Compound & Case & Functional & Remark & O 1s BE shift (initial state only) vs. mean O BE of the defect-free film [eV] & Change in the atom's initial-state O 1s binding energy on introducing the defect [eV] \\
\hline
InGaZnO$_4$ in the amorphous phase & O atom (bonded to 2 Ga; to 1 In and 2 Ga without the defect; 3.15 Å from the defect) at an O vacancy (charge +2; the missing O was bonded to 2 Ga and 1 Zn; nearest metals Zn at 1.9 Å, Ga at 2.1 Å, Ga at 2.7 Å, In at 3.6 Å and Ga at 3.8 Å) & r²SCAN & not checked against measurements; a learned potential made the glass; includes a lasting rearrangement of the glass; without the cell's charged background, about 0.2 eV higher per unit of positive charge; with the core hole its sign may differ & -0.11 & -0.46 \\